At the level of a mean-field microkinetic model on r2SCAN+rVV10//rev-vdW-DF2 (worse than guessing on published processes), thermal ALD of Ni2Al3 on Al-terminated Ni2Al3(10-11) from Ni(dmap)2, then AlH3(N(CH3)3) (doses: 10 Pa for 2 s then 100 Pa for 10 s, with 5 s purges, dmap: 1-dimethylamino-2-propoxide) (remark: this model missed its lab check; growth from the precursor alone may be false; the precursor already loosens a ligand as it lands; the model has no sink for the precursor's carbon, so any that stays limits growth; saturation is unsure, as dense layers rebuild the surface; growth, off the film's composition, with solid AlN favoured; the amount may depend on the film's assumed reach; the co-reactant alone keeps depositing its own metal) shows a net number of Al atoms deposited per unit area per cycle at 100 °C of 30 atoms/nm² and a net number of Ni atoms deposited per unit area per cycle at 100 °C of 3.6 atoms/nm².
At the level of a mean-field microkinetic model on rev-vdW-DF2 (worse than guessing on published processes), thermal ALD of ZrAl3 on Al-terminated D023-ZrAl3(110) from ZrCpCl3, then Al(CH3)3 (doses: 10 Pa for 2 s then 100 Pa for 10 s, with 5 s purges) (remark: this model missed its lab check; the model has no sink for the precursor's carbon, so any that stays limits growth; no growth of ZrAl3, with solid C favoured; that may be false, as this functional puts deposition too far uphill; not yet steady) shows a net number of Al atoms deposited per unit area per cycle at 300 °C of 0.053 atoms/nm² and a net number of Zr atoms deposited per unit area per cycle at 300 °C of 0.00 atoms/nm².
According to a mean-field microkinetic model on RPBE//rev-vdW-DF2 (worse than guessing on published processes), thermal ALD of CuAl2 on Al/Cu-terminated θ-CuAl2(101) from Cu(P(CH3)3)Cp, then Al(CH3CH(CH2)CH3)3 (doses: 10 Pa for 2 s then 100 Pa for 10 s, with 5 s purges) (remark: this model missed its lab check; the precursor already loosens a ligand as it lands; the model has no sink for the precursor's carbon, so any that stays limits growth; saturation is unsure, as dense layers rebuild the surface; no growth of CuAl2, with solid C favoured; that may be false, as this functional puts deposition too far uphill; not yet steady) has a net number of Al atoms deposited per unit area per cycle at 200 °C of 0.00 atoms/nm², a net number of Cu atoms deposited per unit area per cycle at 200 °C of 0.00 atoms/nm², a net number of Al atoms deposited per unit area per cycle at 400 °C of 0.00 atoms/nm² and a net number of Cu atoms deposited per unit area per cycle at 400 °C of 0.013 atoms/nm².
According to a mean-field microkinetic model on optB88-vdW//rev-vdW-DF2 (worse than guessing on published processes), thermal ALD of CuAl on Al/Cu-terminated η2-CuAl(001) (axes b < c < a) from Cu(P(CH3)3)Cp, then Al(CH3)3, then H2 (doses: 10 Pa for 2 s then 100 Pa for 10 s then 100 Pa for 10 s, with 5 s purges) (remark: this model missed its lab check; the precursor already loosens a ligand as it lands; the model has no sink for the precursor's carbon, so any that stays limits growth; saturation is unsure, as dense layers rebuild the surface; no growth of CuAl, with solid C favoured; that may be false, as this functional puts deposition too far uphill) has a net number of Al atoms deposited per unit area per cycle at 100 °C of 0.00 atoms/nm², a net number of Cu atoms deposited per unit area per cycle at 100 °C of 0.062 atoms/nm², a net number of Al atoms deposited per unit area per cycle at 200 °C of 0.00 atoms/nm² and a net number of Cu atoms deposited per unit area per cycle at 200 °C of 0.059 atoms/nm².